First-principles data

compound  method  result
AgCuS (010) with a NiSi$_2$ (110) overlayer  r2SCAN+rVV10  shortest interfacial contact distance 2.17 angstrom; interface dipole Δ -0.40 eV
GaAs/Al0.625Ga0.375As0.375P0.625 on GaAs(001)  HSE06 + spin-orbit coupling  ΔE$_c$ (Al$_{0.625}$Ga$_{0.375}$As$_{0.375}$P$_{0.625}$ relative to GaAs) 0.014 eV; ΔE$_v$ (GaAs relative to Al$_{0.625}$Ga$_{0.375}$As$_{0.375}$P$_{0.625}$) 0.545 eV; calculated energy gap of GaAs 1.304 eV; calculated energy gap of Al$_{0.625}$Ga$_{0.375}$As$_{0.375}$P$_{0.625}$ 1.864 eV
Ag (111)/shcherbinaite-structured V$_2$O$_5$ (001)  r2SCAN+rVV10  equilibrium interface separation d$_{eq}$ 1.75 angstrom
InAs (110) with a GaSb (110) overlayer, lattice match 2  r2SCAN+rVV10  interfacial work of separation 0.80 J m⁻²; shortest interfacial contact distance 2.49 angstrom; interface dipole Δ 0.03 eV